When intermetallic Li2SrCaBi2 [No. 164] is calculated with GW (G0W0@PBEsol), the calculated direct band gap is 1.195 eV. We ran DFT-PBEsol on the lithium silver lead bromide LiAgPb2Br6 [No. 146] and found that its calculated direct band gap is 2.842 eV. When Au1 La2 Li1 O2 Se2 [No. 115] is calculated with AM05, the calculated direct band gap is 1.172 eV. We ran DD-PBE0 on SiSe2 [Ibam] (on the lattice of SiS2) and found that its calculated direct band gap is 3.262 eV. We ran HSE12s on Ga2AlNAs2 [I-4m2] and found that its calculated direct band gap is 0.761 eV. When Cl6 N1 S2 Sb1 [No. 71] (at p = 1.5 GPa) is calculated with rVV10, the calculated direct band gap is 0.776 eV. We ran DD-RSH-CAM on solid hydrogen peroxide (HO) (at p = 2 GPa) and found that its calculated direct band gap is 11.08 eV. When the gallium carbide Ga4C3 [No. 166] (+1.6% biaxial strain parallel to (0001)) is calculated with mBJ, the calculated direct band gap is 1.585 eV. As measured, InSe (rhombohedral, R3m) has a smallest direct gap of 1.35 eV. When indium monoselenide [No. 58] is calculated with GW (G0W0@r²SCAN), the calculated direct band gap is 2.089 eV. When the cesium rubidium gold phosphide Cs3RbAu2P2 [No. 6] is calculated with DFT-HSE06, the calculated direct band gap is 1.391 eV. We ran rVV10 on Au2 C2 N2 O1 S1 [No. 6] (+1% biaxial strain parallel to (001)) and found that its calculated direct band gap is 1.806 eV. When Al2 As3 Ga2 P1 [No. 8] is calculated with N12-SX, the calculated direct band gap is 1.839 eV.